DFT results

Within r2SCAN, TaNiIrAl (I-4m2) is found to have a d ln M/d ln V of 0.18 and an inverse volume compressibility of 233 GPa.
Within r2SCAN, Sc8Cu2Ga (C2/m) is found to have a d ln M/d ln V of 2.18 and an inverse volume compressibility of 66.6 GPa.
Within r2SCAN, MgInF6 (Fm-3m) is found to have a d ln M/d ln V of 0.04 and an inverse volume compressibility of 72.4 GPa.
Ca3In (P63/mmc) was studied in r2SCAN, where its d ln M/d ln V equals -0.35 and its inverse volume compressibility equals 27.5 GPa.
Within r2SCAN, EuRu2Si2 (I4/mmm) is found to have a d ln M/d ln V of -0.04 and an inverse volume compressibility of 107 GPa.
Within r2SCAN, MgZr2Mn (P4/mmm) is found to have a d ln M/d ln V of 1.00 and an inverse volume compressibility of 70.3 GPa.
Within r2SCAN, La3Co2Si4 (C2/m) is found to have a d ln M/d ln V of 7.98 and an inverse volume compressibility of 81.8 GPa.
MgRu6Ga5 (Immm) was studied in r2SCAN, where its d ln M/d ln V equals 4.70 and its inverse volume compressibility equals 196 GPa.
Within r2SCAN, Hf2Co2Si (Cmmm) is found to have a d ln M/d ln V of 3.97 and an inverse volume compressibility of 131 GPa.
NbFePt6 (P4/mmm) was studied in r2SCAN, where its d ln M/d ln V equals 0.26 and its inverse volume compressibility equals 256 GPa.
Within r2SCAN, Y3Pd (Pnma) is found to have a d ln M/d ln V of 1.26 and an inverse volume compressibility of 53.2 GPa.
HfZrCr4 (F222) was studied in r2SCAN, where its d ln M/d ln V equals 3.02 and its inverse volume compressibility equals 69.2 GPa.
Sc4In3Ga (P4/mmm) was studied in r2SCAN, where its d ln M/d ln V equals 0.65 and its inverse volume compressibility equals 74.0 GPa.
HfZr3C2 (P-3m1) was studied in r2SCAN, where its d ln M/d ln V equals -1.99 and its inverse volume compressibility equals 124 GPa.
Within r2SCAN, Fe4RhIr3 (Pmmm) is found to have a d ln M/d ln V of 0.43 and an inverse volume compressibility of 246 GPa.
Hf3Pd2Zn (P4mm) was studied in r2SCAN, where its d ln M/d ln V equals 0.99 and its inverse volume compressibility equals 143 GPa.
Ti5Mn3 (P4/mmm) was studied in r2SCAN, where its d ln M/d ln V equals 5.41 and its inverse volume compressibility equals 122 GPa.
As measured, Yb4Bi3 (I-43d) has a bulk modulus of 32 GPa (anti-Th3P4, polycrystal, 298 K, high-pressure X-ray diffraction). Yb4Bi3 (I-43d) was studied in r²SCAN+rVV10, where its d ln M/d ln V equals 0.18 and its inverse volume compressibility equals 47.3 GPa.
TiV2Mo (Immm) was studied in r2SCAN, where its d ln M/d ln V equals 8.04 and its inverse volume compressibility equals 163 GPa.
Within r2SCAN, Sc2CoCu2 (I4/mmm) is found to have a d ln M/d ln V of 1.98 and an inverse volume compressibility of 107 GPa.
Within r2SCAN, CrNiRh2 (P4/mmm) is found to have a d ln M/d ln V of 1.70 and an inverse volume compressibility of 204 GPa.
LaTiSi (P4/nmm) was studied in r2SCAN, where its d ln M/d ln V equals 0.46 and its inverse volume compressibility equals 62.0 GPa.
Within r2SCAN, Sr3Co4Ga4 (I-43m) is found to have a d ln M/d ln V of 1.39 and an inverse volume compressibility of 63.9 GPa.
Within r2SCAN, Hf2Co2Ir2ZnAl (P-4m2) is found to have a d ln M/d ln V of 1.63 and an inverse volume compressibility of 190 GPa.
Within r2SCAN, Mn2CoNi9 (P4/mmm) is found to have a d ln M/d ln V of 0.53 and an inverse volume compressibility of 188 GPa.
MoMn4Ru (F-43m) was studied in r2SCAN, where its d ln M/d ln V equals 2.18 and its inverse volume compressibility equals 105 GPa.
Fe13Ga3 (Amm2) was studied in r2SCAN, where its d ln M/d ln V equals 0.68 and its inverse volume compressibility equals 155 GPa.
LaMnPt2 (R-3m) was studied in r2SCAN, where its d ln M/d ln V equals 0.24 and its inverse volume compressibility equals 103 GPa.
ScTiFeCo (F-43m) was studied in r2SCAN, where its d ln M/d ln V equals 3.79 and its inverse volume compressibility equals 125 GPa.
V4As3 (C2/m) was studied in r2SCAN, where its d ln M/d ln V equals 2.10 and its inverse volume compressibility equals 103 GPa.
Ta2CoSi2 (C2/m) was studied in r2SCAN, where its d ln M/d ln V equals 3.99 and its inverse volume compressibility equals 229 GPa.
Within r2SCAN, Pd4Pt2Ag (R-3m) is found to have a d ln M/d ln V of 5.62 and an inverse volume compressibility of 189 GPa.